Calculated properties

Calculations on FeNi₃O₄ [No. 221] with DFT-PBE (remark: not the ground state) yield an E_f of -0.61 eV atom⁻¹. Calculations on CHfNTi [No. 123] with PET-MAD-S 1.6 (machine-learned potential) yield an average volume per atom of 11.1 Å³/atom. With DFT-PBE, we obtain for FePdAs2Se2 [P21] (remark: doubtful: it includes the strain energy of another functional's geometry) an E_f of -0.21 eV atom⁻¹. With DFT-PBE, we obtain for the (110) surface of MnNi2 [I4/mmm] (3.7 Å film) a surface energy of 1.89 J/m2. With DFT-r2SCAN, we obtain for the (001) surface of CrF2 [P21/c] (11.8 Å film) a work function of 4.33 eV. With DFT (LDA), we obtain for the (111) face of cesium tin(IV) chloride [No. 225] (5.8 Å thick film) a mean NN distance of 2.659 Å, a film thickness (nucleus to nucleus) of 2.786 Å and a shortest interatomic distance d_min of 2.433 Å. Calculations on neutral Ga on the Te site in Ga₂S₂Te [No. 109] (30-atom cell, chemical potentials of the pure elements) with DFT-PBEsol yield an E_f of 2.16 eV. With SevenNet-0 (machine-learned potential), we obtain for NbSi₆Ta₂ [No. 21] an average volume per atom of 14.7 Å³/atom.